With r2SCAN meta-GGA, we obtain for Al1 Mn4 Zr5 (Pmmm) a resistivity–mean free path product along the worst axis of 34.7 ×10⁻¹⁶ Ω m².
With r2SCAN meta-GGA, we obtain for Y2ScSnC (P4/mmm) a stiffness coefficient c11 of 199 GPa, a stiffness coefficient c12 of 31.2 GPa, a stiffness coefficient c13 of 42.3 GPa, a stiffness coefficient c33 of 203 GPa, a stiffness coefficient c44 of 73.3 GPa and a stiffness coefficient c66 of 56.5 GPa.
With r²SCAN+rVV10, we obtain for SrAgCl4 (Pmmn) a Drude plasma energy ħΩ_p of 2.29 eV, a Fermi velocity vF (rms) of 6.62 ×10⁵ m/s, a product of resistivity and mean free path of 61.8 ×10⁻¹⁶ Ω m², a smallest intraband plasma frequency of 0.22 eV, a largest principal value of ωp of 3.96 eV and an electrical resistivity times electron mean free path (ρ·λ) for transport along the best axis of 20.8 ×10⁻¹⁶ Ω m².
With r²SCAN+U, we obtain for F5 Fr2 Mn1 (P4/mmm) a maximum spin moment within an atomic sphere of 3.29 μB.
Calculations on Bi6 O12 Ta1 (R-3) with r2SCAN meta-GGA yield a per-atom electron population of the occupied Bi(6s) states of 1.7, a bismuth 6s band centre (filled states only, Fermi level at zero) of -7.97 eV, a per-atom electron population of the occupied Bi(6p) states of 1.3, a bismuth 6p band centre (filled states only, Fermi level at zero) of -3.57 eV, a per-atom electron population of the occupied Ta(5d) states of 2.3 and a tantalum 5d band centre (filled states only, Fermi level at zero) of -3.71 eV.
With r²SCAN+rVV10, we obtain for Ag4 Ge1 Te3 (Cc) a stiffness coefficient c44 of 15.0 GPa, a stiffness coefficient c55 of 9.5 GPa, a stiffness coefficient c66 of 15.1 GPa, a stiffness coefficient c15 of 4.7 GPa, a stiffness coefficient c25 of 3.4 GPa and a stiffness coefficient c35 of -0.7 GPa.
With r2SCAN meta-GGA, we obtain for Pt2AgSn (P4/mmm) a R(450 nm) of 50 %, a R(550 nm) of 52 %, a R(633 nm) of 56 % and a R(650 nm) of 57 %.
With r2SCAN meta-GGA, we obtain for Ga1 Hf1 Ta1 (Ima2) an atomic volume of 18.0 Å³/atom.
With r2SCAN meta-GGA, we obtain for Cu2ScO4 (C2/c) a B0 of 186 GPa.
With r²SCAN+rVV10 shifted to the HSE06 gap, we obtain for C16H24CaN6O10S4 (P-1) a refractive index extrapolated to infinite wavelength of 1.82, an optical permittivity ε_opt of 3.32, a RI at 589 nm of 1.91, a long-wavelength refractive-index anisotropy of 0.499, a double refraction for 589 nm light of 0.649 and an Abbe's number of 11.
With r2SCAN meta-GGA, we obtain for Nb2 Ru1 Zr1 (Immm) an atomic volume of 17.8 Å³/atom.
With r²SCAN+U, we obtain for LiFeP2O7 (C2) a P–O nearest-neighbor distance of 1.51 Å, a Fe–O nearest-neighbor distance of 1.96 Å and a Li–O nearest-neighbor distance of 2.08 Å.